Calculated properties

| crystal | space group | case | method | calculated E_gap [eV] | experimental value |
|---|---|---|---|---|---|
| MgHg4SSe4 | R3m | - | DFT (LDA) | 0.00 | - |
| SnCd3SSe3 | No. 160 | cell parameters taken from SnGe3SSe3 | hybrid DFT (HSE06) | 0.00 | - |
| MnNi2Ga | No. 123 | cell parameters taken from MnIr2Ga | hybrid DFT (HSE06) | 0.00 | unstrained MnNi2Ga (phase not stated): band gap = 0 eV (metallic, no gap) |
| Cs2LiSb | No. 216 | - | hybrid DFT (HSE06) | 1.45 | - |
| Ta5Mo2 | No. 166 | - | optB86b-vdW | 0.00 | - |
| In2AlAs2Sb | No. 8 | - | DFT (r2SCAN) | 0.49 | - |
| RbCaAuS2 | Cmme | - | MVS | 2.86 | - |
| GaAl2P2Sb | No. 119 | - | PBEsol+D3(BJ) | 0.97 | - |
| ordered PbS0.25Se0.5Te0.25 | No. 25 | - | TASK | 1.34 | - |
| W3Al5 | No. 47 | - | DFT-PBEsol | 0.00 | - |
| YHSe2 | No. 31 | - | DD-r2SCANH | 3.24 | - |
| CsPS3 | No. 71 | - | TASK | 2.92 | - |